Calculated properties

According to PBE0-D3(BJ)//ωB97X-D3(BJ), dissociative electron capture by gaseous GeCl(NH2)3 to give Ge(NH2)3 + Cl⁻ (remark: not checked against measurements) has a thermochemical threshold at 0 K of 0.68 eV.
According to r²SCAN-D4//ωB97X-D3(BJ), the gas-phase dissociative electron attachment e⁻ + ZrF(NH2) → ZrF⁻ + NH2 (remark: not checked against measurements; a ground state's spin is unsure) has a thermochemical threshold at 0 K of 3.47 eV.
At the ωB97M-V//ωB97X-D3(BJ) level, the gas-phase dissociative electron attachment e⁻ + SO2H2 → S(O)H2⁻ (as loosely held pieces) + O (remark: not checked against measurements) shows a thermochemical threshold at 0 K of 3.48 eV.
At the CCSD(T)//ωB97X-D3(BJ) level, the gas-phase dissociative electron attachment e⁻ + SiH2(SiMe3) → SiH2 + SiMe3⁻ (remark: not checked against measurements) shows a thermochemical threshold at 0 K of 1.62 eV.